r2SCAN meta-GGA predicts that Zr6ZnIn (Pm-3) has a Re(ε) at 633 nm of -10 and an imaginary permittivity ε″ at 633 nm of 25.
r2SCAN meta-GGA gives LaRuGe2 (Pnma) an average volume of lanthanum atoms by Bader partitioning of 21.9 Å³, an average volume of ruthenium atoms by Bader partitioning of 19.5 Å³ and an average volume of germanium atoms by Bader partitioning of 20.4 Å³.